Within HSE06, rhombohedral Ca2Ag3Au (R-3m) (same cell size and shape as Ca2Pd3Au) is found to have a lowest zone-center optical phonon frequency (negative if imaginary) of 63.66 1/cm.

triclinic Cd8S2Te3Se3 (P1) was studied in optPBE-vdW, where its hole effective mass (harmonic mean over directions) equals 0.182 m0 and its ΔH_mix relative to Cd4SSe3 (Pmn21) and Cd4STe3 (Pmn21) equals 4.852 meV atom⁻¹.

tetragonal MgY2Cu (P4/mmm) (same cell size and shape as MgY2Ag) was studied in PBEsol (remark: doubtful), where its ρ(300 K) equals 64.3 μΩ·cm.

cubic Ag2Sb (Fm-3m) was studied in PBEsol (remark: without LO-TO splitting), where its highest phonon wavenumber at q = 0 (without LO–TO splitting) equals 143 1/cm.

Within MACE-MPA-0 (machine-learned potential), Ba4AuGa (P4/mmm) is found to have a volume of 43.3 Å3/atom.

V3ReW2P6 (P-31m) was studied in LDA, where its density of states within about 0.4 eV of the Fermi energy equals 0.461 states/eV per atom.

cubic BTaO4 (F-43m) was studied in r2SCAN (remark: doubtful), where its hole effective mass (harmonic mean over directions) equals 1.893 m0.

Within LDA, monoclinic InGa2AlSb2As2 (Cm) (remark: without LO-TO splitting) is found to have a highest phonon wavenumber at q = 0 (without LO–TO splitting) of 340 1/cm.

Within HSE06, Cu3Au-type NbIr3 (+0.75% biaxial strain parallel to (001)) (remark: without LO-TO splitting) is found to have a highest phonon wavenumber at q = 0 (without LO–TO splitting) of 179 1/cm.

Within PBEsol, BaZrCu (P4/nmm) (on the lattice of BaZrPt) (remark: doubtful) is found to have a ħω_p,c of 2.447 eV.

Within PBEsol+D3, monoclinic SbNSe (P21/c) (remark: doubtful: the cell isn't fully relaxed) is found to have a CBM effective mass of 0.49 m0.

HfMo2O8 (P-3m1) (-3.6% biaxial strain in the (0001) plane) was studied in HSE06+D3 (remark: doubtful: two programs disagree under rVV10), where its lattice strain perpendicular to the (0001) planes equals 6.579 %.

orthorhombic Mg3Hf2TiIr3Al3 (Imm2) (+1.5% biaxial strain parallel to (001)) was studied in r2SCAN, where its longest Al–neighbour distance in the first coordination sphere equals 3.245 angstrom and its lattice strain perpendicular to the (001) planes equals -1.797 %.

MgGeP2 (P-4m2) (-1.5% uniaxial strain along [100], other dimensions held) was studied in r2SCAN, where its energy relative to the unstrained structure equals 2.284 meV atom⁻¹ and its stress along the uniaxial loading direction (positive for tension) equals -2.149 GPa.

Ca2Cu2In (Immm) (on the lattice of Ba2Cu2In) was studied in PBEsol, where its lowest zone-center optical phonon frequency (negative if imaginary) equals 68.46 1/cm.

Within DD-r2SCANH+SOC, monoclinic Li3H3I2ClBr3 (Cm) (-0.5% biaxial strain parallel to (001)) is found to have a calculated E_gap of 6.54 eV.

tetragonal Rh3CuAl4 (P4/mmm) was studied in optPBE-vdW (remark: without LO-TO splitting), where its highest phonon wavenumber at q = 0 (without LO–TO splitting) equals 376 1/cm.

Within r2SCAN, AgSF6 (Fm-3m) is found to have a ρ_calc of 3.095 g/cm3, a mean NN distance of 1.811 angstrom, a cell parameter a of 8.168 angstrom and an average nearest-neighbor distance at the 6-coordinate S site of 1.734 angstrom.

Hg2Zn2Se3Te (C2) was studied in MACE-MPA-0 (machine-learned potential), where its K0 equals 44 GPa.

tetragonal SrRh2Sn2 (I4/mmm) was studied in PET-OMAD-S (machine-learned potential), where its volume equals 22.0 Å3/atom.

rhombohedral InScO3 (R3c) was studied in HSE06+BSE, where its refractive index at 589 nm including excitonic effects equals 2.220.

Within LDA, monoclinic Sn3GeSe4 (Pm) (remark: without LO-TO splitting) is found to have a highest phonon wavenumber at q = 0 (without LO–TO splitting) of 202 1/cm.

Within HSE06+D3, monoclinic Si2STeSe2 (Cm) is found to have a maximum phonon frequency at Γ (simulation cell) of 561.4 1/cm and a ΔH_mix relative to Si2SSe3 (Cm) and Si2STe3 (Cm) of 8.038 meV atom⁻¹.

Within r2SCAN, tetragonal Hf2GaBi3 (P-4m2) (-4.5% biaxial strain parallel to (001)) is found to have a density of states within about 0.2 eV of the Fermi energy of 0.349 states/eV per atom, an energy relative to the unstrained structure of 60.84 meV atom⁻¹ and a mean in-plane stress σ∥ (positive = tensile) of -9.831 GPa.